w-AlN(0001) capacitor with IrO₂-terminated SrIrO₃(001) electrodes under short-circuit boundary conditions, 8 cation planes thick, cubic perovskite SrIrO3 strained to fit the film, single domain
functional: r²SCAN+rVV10
remark: not checked against measurements; an electrode reconstructed; an interface reacted
out-of-plane electric field in the film (negative if it opposes the polarization): -2.8 MV/cm

Pca21 Hf₀.₅Zr₀.₅O₂(001) capacitor with LaO-terminated LaNiO₃(001) electrodes under short-circuit boundary conditions, 8 cation planes thick, ordered alloy, cubic perovskite LaNiO3 strained to fit the film, abrupt single-domain model, polarization counted from cubic fluorite
functional: r²SCAN+rVV10
remark: not checked against measurements; the electrode is strained by up to 6.2%; an electrode reconstructed
out-of-plane electric field in the film (negative if it opposes the polarization): -1.9 MV/cm

capacitor at V = 0 (film: wurtzite Ga₀.₆₇Sc₀.₃₃N (0001), both electrodes: NbN (111) with Nb termination), 8 cation planes thick, ordered alloy with zigzag chains of the rarer cation, rock-salt NbN strained to fit the film, abrupt single-domain model
functional: PBEsol on r²SCAN+rVV10 geometries
remark: not checked against measurements; the electrode is strained by up to 6.2%
out-of-plane electric field in the film (negative if it opposes the polarization): -1.0 MV/cm

capacitor at V = 0 (film: wurtzite AlN (0001), both electrodes: IrO₂ (101) with O termination), 8 cation planes thick, rutile IrO2 strained to fit the film, single domain
functional: RPBE on r²SCAN+rVV10 geometries
remark: not checked against measurements; an electrode reconstructed; an interface reacted
out-of-plane electric field in the film (negative if it opposes the polarization): -2.0 MV/cm

shorted capacitor of polar (Pca21) Hf0.5Zr0.5O2 (001) on Ti-ended TiN(111) and under W(110), 8 cation planes thick, ordered alloy, rock-salt TiN and bcc W strained to fit the film, abrupt single-domain model, polarization counted from cubic fluorite, polarized away from the top interface
functional: PBEsol on r²SCAN+rVV10 geometries
remark: not checked against measurements; the film became distorted at an interface
out-of-plane electric field in the film (negative if it opposes the polarization): -4.1 MV/cm

tetragonal (P4mm) BaTiO₃(001) sandwiched between short-circuited Ir(001) electrodes, 16 cation planes thick, ending in TiO2 below and BaO above, fcc Ir strained to fit the film, abrupt single-domain model, polarized toward the top interface
functional: r²SCAN+rVV10
remark: not checked against measurements
out-of-plane electric field in the film (negative if it opposes the polarization): 1.8 MV/cm

wurtzite-phase AlN (0001) layer between two grounded B-terminated TiB₂ (0001) contacts, 8 cation planes thick, AlB2-type TiB2 strained to fit the film, abrupt single-domain model
functional: LDA on r²SCAN+rVV10 geometries
remark: not checked against measurements
out-of-plane electric field in the film (negative if it opposes the polarization): 6.6 MV/cm

a shorted capacitor of tetragonal (P4mm) BaTiO3 (001) between RuO2-ended SrRuO3(001) electrodes, 17 cation planes thick, ending in BaO, cubic perovskite SrRuO3 strained to fit the film, abrupt single-domain model, with Ca in place of all the outermost cations at its top interface, polarized away from the top interface
functional: PBEsol on r²SCAN+rVV10 geometries
remark: not checked against measurements; sensitive to spin; a band edge is near the Fermi level in r2SCAN+rVV10, so carriers may spill into the film
out-of-plane electric field in the film (negative if it opposes the polarization): -2.2 MV/cm

polar o-phase (Pca21) HfO₂ (111) layer between two grounded N-terminated VN (111) contacts, 6 cation planes thick, rock-salt VN strained to fit the film, abrupt single-domain model, polarization counted from cubic fluorite
functional: LDA on r²SCAN+rVV10 geometries
remark: not checked against measurements; the electrode is strained by up to 7.3%; an electrode reconstructed; sensitive to the k-mesh; sensitive to spin
out-of-plane electric field in the film (negative if it opposes the polarization): 1.3 MV/cm

FE BaTiO₃ (tetragonal, P4mm, (001) orientation) between the Ni-terminated faces of two NiAl(001) electrodes shorted together, 17 cation planes thick, ending in TiO2, CsCl-type NiAl strained to fit the film, abrupt single-domain model
functional: PBEsol on r²SCAN+rVV10 geometries
remark: not checked against measurements; carriers spilled into the film in r2SCAN+rVV10, so barriers and fields reflect a pinned band edge, not the interface
out-of-plane electric field in the film (negative if it opposes the polarization): -1.0 MV/cm

ferroelectric orthorhombic (Pca2_1) ZrO₂(111) sandwiched between short-circuited Al(111) electrodes, 6 cation planes thick, fcc Al strained to fit the film, abrupt single-domain model, polarization counted from cubic fluorite
functional: LDA on r²SCAN+rVV10 geometries
remark: not checked against measurements
out-of-plane electric field in the film (negative if it opposes the polarization): 0.8 MV/cm

a shorted capacitor of polar (Pca21) Hf0.5Zr0.5O2 (111) between N-ended MoN(0001) electrodes, 6 cation planes thick, ordered alloy, NiAs-type MoN strained to fit the film, abrupt single-domain model, polarization counted from cubic fluorite
functional: PBEsol on r²SCAN+rVV10 geometries
remark: not checked against measurements; the electrode is strained by up to 5.4%; an electrode reconstructed
out-of-plane electric field in the film (negative if it opposes the polarization): -1.5 MV/cm

short-circuited metal-insulator-metal stack (metal: Pt(111), insulator: wurtzite Al₀.₆₇Sc₀.₃₃N(0001)), 12 cation planes thick, ordered alloy with zigzag chains of the rarer cation, fcc Pt strained to fit the film, abrupt single-domain model
functional: RPBE on r²SCAN+rVV10 geometries
remark: not checked against measurements
out-of-plane electric field in the film (negative if it opposes the polarization): 1.1 MV/cm

ferroelectric orthorhombic (Pca2_1) HfO₂(111) sandwiched between short-circuited Al(111) electrodes, 6 cation planes thick, fcc Al strained to fit the film, abrupt single-domain model, polarization counted from cubic fluorite
functional: PBEsol on r²SCAN+rVV10 geometries
remark: not checked against measurements
out-of-plane electric field in the film (negative if it opposes the polarization): 1.1 MV/cm

short-circuited metal-insulator-metal stack (metal: Al(111), insulator: wurtzite Al₀.₆₇Sc₀.₃₃N(0001)), 8 cation planes thick, ordered alloy with zigzag chains of the rarer cation, fcc Al strained to fit the film, abrupt single-domain model, with 1 N added for each outermost cation at its top interface, polarized toward the top interface
functional: TASK on r²SCAN+rVV10 geometries
remark: not checked against measurements; an electrode reconstructed; a band edge is near the Fermi level in r2SCAN+rVV10, so carriers may spill into the film
out-of-plane electric field in the film (negative if it opposes the polarization): -4.0 MV/cm

a shorted capacitor of polar (Pca21) Hf0.5Zr0.5O2 (001) between Mo(110) electrodes, 8 cation planes thick, ordered alloy, bcc Mo strained to fit the film, abrupt single-domain model, polarization counted from cubic fluorite, with 1/6 O added for each outermost cation at its top interface, polarized away from the top interface
functional: r²SCAN+rVV10
remark: not checked against measurements
out-of-plane electric field in the film (negative if it opposes the polarization): 0.4 MV/cm